DFT results

1. ordered Hg0.5Zn0.5Te (space group P3m1): PBEsol mean atomic volume 31 Å³/atom